Calculated properties

r2SCAN-D4//ωB97X-D3(BJ) gives the gas-phase dissociative electron attachment e⁻ + PH(NHMe)2 → P(NHMe)2⁻ + H (remark: not checked against measurements) a thermochemical threshold energy at 0 K of 2.72 eV.
PBE0-D3(BJ)//ωB97X-D3(BJ) predicts that the gas-phase dissociative electron attachment e⁻ + SiCl2(OSiMe3) → SiCl(OSiMe3)⁻ + Cl (remark: not checked against measurements) has a thermochemical threshold energy at 0 K of 2.32 eV.
B2GP-PLYP-D3(BJ)//ωB97X-D3(BJ) predicts that the reaction CoHF(g) + e⁻ → CoH⁻(g) + F(g) (remark: not checked against measurements; a ground state's spin is unsure) has a thermochemical threshold energy at 0 K of 4.80 eV.
PBE0-D3(BJ)//ωB97X-D3(BJ) gives the gas-phase dissociative electron attachment e⁻ + RuO2Br → RuOBr⁻ + O (remark: not checked against measurements) a thermochemical threshold energy at 0 K of 2.24 eV.